Calculations on S-site As in ordered GeSe0.25S0.75 [P-1] (chemically ordered alloy, 2i site, 3 Ge neighbors, mean bond length 2.44 Å) with r2SCAN+rVV10 yield a distance from the As atom to its nearest neighbour, Se (charge +1) of 2.53 Å, a displacement of the As atom from the lattice site (charge +1) of 0.60 Å, a distance from the As atom to its nearest neighbour, Ge (charge -1) of 2.51 Å and a displacement of the As atom from the lattice site (charge -1) of 0.20 Å.